{"compound": "W2Co3Al", "space_group": "Cmmm", "method": "PBEsol", "mean density of states in a window of roughly ±0.2 eV centred on EF [states/eV per atom]": 0.740}